## MgCN2 [P63/mmc], at 300 K
DFT (r2SCAN) results
percentage of the inverse lifetime of heat-carrying phonons due to four-phonon collisions: 14
Wigner coherence term as a percentage of total κL: 1

## Ca2Ir2Ge2C [C2/m]
DFT (r2SCAN) results
Ir quadrupolar coupling magnitude: 131 MHz
frequency of the uppermost Ir NQR line: 72.2 MHz

## Zn₂BeO₃ [Imm2], Oᵢ
hybrid DFT (HSE06) results
ε(0/-1) − Ev: 2.79 eV
Ec − ε(0/-1): 0.78 eV
ε(-1/-2) − Ev: 2.86 eV
Ec − ε(-1/-2): 0.71 eV

## Pd3Pt7 [C2/m]
DFT (r2SCAN) results
single-crystal elastic constant C25: 0.3 GPa
single-crystal elastic constant C35: -10.6 GPa

## MnCrSe4 [P2/m]
r²SCAN + spin-orbit coupling results
m_orb(Mn) for M ∥ b: 0.030 μB
m_orb(Cr) for M ∥ b: -0.011 μB
Mn orbital moment for magnetization along [−0.01 0 1]: 0.026 μB
Cr orbital moment for magnetization along [−0.01 0 1]: -0.004 μB

## Ba₂TiSe₄ [P2₁/m], electron carriers
r²SCAN + spin-orbit coupling results
Seebeck coefficient at 300 K and a carrier concentration of 1e+21 cm⁻³: -49 μV K⁻¹

## LiFePt₆ [Fm-3m]
DFT (r2SCAN) results
Vzz(Pt): -7.83 ×10²¹ V/m²
asymmetry parameter η of the Pt EFG tensor: 0.70

## Nb2V3Mn [R-3m]
DFT (r2SCAN) results
asymptotic Curie temperature: -18 K

## Sr₂TaN₃ [Cmc2₁], W_Ta, under the most favorable growth conditions for the defect
r²SCAN with HSE06 band edges results
remark: further charges may be stable
formation energy ΔEf with the Fermi level at the center of the bandgap: -0.25 eV

## La₃AgSiS₇ [P6₃], electron carriers
HSE06 + spin-orbit coupling results
Seebeck coefficient at 300 K and a carrier concentration of 1e+21 cm⁻³: -16 μV K⁻¹

## La7Rh4Ir [Cm]
DFT (r2SCAN) results
Vzz(Ir): 3.80 ×10²¹ V/m²
asymmetry parameter η of the Ir EFG tensor: 0.56
Ir quadrupolar coupling magnitude: 74.9 MHz
frequency of the uppermost Ir NQR line: 39.4 MHz

## Ti₃AuN [Cmcm], gold-197 Mössbauer spectra
DFT (r2SCAN) results
electric quadrupole splitting at the gold nucleus: 2.99 mm/s
Vzz(Au): 27.6 ×10²¹ V/m²
asymmetry parameter η of the Au EFG tensor: 0.38